Simulation summary

We ran RPBE on a single Mo adatom on two layers of pseudomorphic Pd on Cu(100) (remark: not checked against measurements; it may sink or react before it hops; the adatom is partly embedded, or the surface buckles under it; probably depends on the cell's size; functionals disagree on its spin; the added element's arrangement is assumed) and found that its barrier for exchange with a surface atom is 0.215 eV.